DFT results

| compound | space group | system | functional | result | experiment |
|---|---|---|---|---|---|
| Sn₂CsI₅ | I4/mcm | - | HSE06 | theoretical Eg^dir 2.35 eV | - |
| ThKSe₄ | Pmmm | - | r²SCAN+rVV10 | photon-energy span of the optically clear window above the lowest-lying plasmon mode 0.00 eV; spectral bandwidth of optical hyperbolicity 2.78 eV; C* value in CIELAB colour space 5; CIE L* 70; colour coordinate a* -1; b* (yellowness/blueness) 5 | - |
| BaNb6S8 | P-3 | - | r²SCAN+rVV10 | degree of current spin polarization (negative when minority-spin dominated) 20 %; RMS Fermi velocity vF,rms 5.30 10⁵ m/s; minimum plasma energy ħω_p over all directions 0.57 eV; ρλ figure of merit 41.1 10⁻¹⁶ Ω m²; ρλ along the best axis 14.3 10⁻¹⁶ Ω m²; resistivity × electron MFP, worst axis 650.5 10⁻¹⁶ Ω m² | - |
| Rb3AuPb4H2 | P-4m2 | - | r²SCAN with spin-orbit coupling | conduction-band-edge spin splitting calculated with r²SCAN 3 meV; single-axis spin fraction at the valence band edge in r²SCAN 50 %; VBM spin splitting (r2SCAN) 94 meV; r2SCAN Rashba coefficient αR at the CBM 0.15 eV Å; r2SCAN Rashba coefficient αR at the valence band maximum 1.43 eV Å | - |
| MgNa₂SiS₄ | I-4 | - | r2SCAN | static dielectric constant 7.9 | - |
| Rb₂Ge₂O₅ | R-3c | - | HSE06 | theoretical Eg^dir 5.04 eV | - |
| NiAs-type BaO | - | - | an optimally tuned hybrid (PBE-based, with a spin-orbit correction) | offset of the lowest direct gap above the band gap, calculated with the optimally tuned hybrid 0.00 eV | - |
| CaNaBO₃ | P-62m | - | r2SCAN | density ρ 2.69 g/cm^3; energy relative to the most stable decomposition products 22 meV atom⁻¹; atomization energy per atom 5.73 eV/atom | - |
| Ni₂LiNaGe₂ | P4mm | - | r2SCAN | magnetic moment per atom 0.00 μ_B/atom | - |
| ZnCo2O4 | P2/m | temperature: 300 | Boltzmann equation in PET-MAD, on a structure that the potential relaxed and DFT didn't | coherence fraction κC/κL at 300 K (MLIP, BTE) 2 %; fraction of the scattering of heat-carrying phonons arising from four-phonon (4ph) processes at 300 K in a Boltzmann transport calculation with a machine learning interatomic potential (MLIP) 11 %; mean free path above which phonons carry half of the heat at 300 K (Boltzmann transport, machine-learned potential) 9.6 nm | - |
| RbHTe | Pmc2₁ | - | r²SCAN+rVV10 | magnetic moment per atom 0.00 μ_B/atom | - |
| Si₂CN₄ | Aea2 | - | r²SCAN+rVV10 with independent particles and HSE06's gap, at long wavelengths | zero-frequency birefringence at the independent-particle level 0.446; independent-particle refractive index in the long-wavelength limit 1.83 | - |
| Zn₂Pt | P4/mmm | - | r2SCAN | magnetic moment per atom 0.00 μ_B/atom | - |
| CuPt₂Li | P2/m | - | r2SCAN | ρel-ph (T = 300 K, lowest-resistivity direction) 3.51 μΩ·cm | - |
| ZrLi₂N₂ | P-3m1 | - | r2SCAN | electron DOS mass 2.79 m₀; m*e along the lightest axis 0.58 m₀; maximum directional electron effective mass 5.10 m₀; energy of the next band above the CBM at the same k-point, relative to the CBM 3.15 eV; hole density-of-states effective mass 1.41 m₀; hole effective mass in the lightest direction 0.44 m₀ | - |
| NbRu2Zn | Fm-3m | - | PBEsol | logarithmic average phonon frequency ω_log 17.7 meV; defect-free London length λL 49 nm; ξ0 (clean limit) 355 nm; Fermi-surface variation of the superconducting energy gap Δ 76 %; electron–phonon coupling constant times mean square phonon energy 187 meV² | - |
| HgBaS₂ | R-3m | - | r²SCAN+rVV10 with independent particles and HSE06's gap, at long wavelengths | zero-frequency birefringence at the independent-particle level 0.432; independent-particle refractive index in the long-wavelength limit 1.98 | - |
| Ca₄Na | P6₃/mmc | - | r2SCAN | maximum local magnetic moment 0.07 μ_B; magnetization 0.00 T; magnitude of the spin polarisation of the Fermi-level density of states 0.0 % | - |
| Sc₂O₃ | R-3c | - | r²SCAN+D4 | static dielectric constant 18.6 | Sc2O3 (bixbyite, Ia-3): static permittivity = 14 |
| CaSr₃Si₂S₈ | P1 | - | r2SCAN | mean atomic volume 24.2 Å³ per atom | - |
| InCuP₂Se₆ | R3 | - | derived from a calculation of effective masses (r²SCAN on HSE06+D3's structure, without spin-orbit coupling) | r2SCAN hole effective mass averaged in the layer plane 0.76 m₀ | - |
| Bi₃AuCs₄ | C2 | ISPIN = 1 | r²SCAN+rVV10 | formation energy from the elements -0.51 eV/atom | - |
| NaGeAs | R3m | temperature: 900, doping: 20 | scattering in proportion to the density of states in r²SCAN with spin-orbit coupling | n-type Seebeck coefficient S (n = 10²⁰ cm⁻³, T = 900 K, scattering rate ∝ DOS) -194 μV K⁻¹; Seebeck coefficient at 900 K and a hole concentration of 10²⁰ cm⁻³ (scattering rate proportional to the DOS) 225 μV K⁻¹ | - |
| GaCsI₄ | I-4 | - | r²SCAN+rVV10 | mean atomic volume 43.2 Å³ per atom | - |
| La₄O₅Te | P-3m1 | - | HSE06, of the electrons alone, at long wavelengths | optical birefringence 0.037; refractive index (RI) 2.244 | - |
| LaRhH3 | Pm-3m | - | PBEsol with the coupling to phonons | γ 5.95 mJ/(mol K²) | - |
| cubic perovskite CaCsI₃ | - | - | HSE06 | theoretical bandgap 4.79 eV | - |
| Ac2MgTiO6 | P21/m | - | r2SCAN | magnetic moment per atom 0.00 μ_B/atom | - |
| PtCaBa | Pnma | - | r2SCAN | formation energy from the elements -0.73 eV/atom | - |
| AlGaCu | P4mm | - | r2SCAN | logarithmic average phonon frequency ω_log in r2SCAN 16.4 meV; electron–phonon coupling constant times mean square phonon energy in r2SCAN 139 meV² | - |
| L12 Pt₃Y | Pm-3m | - | PBEsol | density ρ 16.70 g/cm^3; density of states at the Fermi level 0.77 per eV per atom | - |
| RhLi₃H₄ | Cmcm | - | r2SCAN | magnetic moment per atom 0.00 μ_B/atom | - |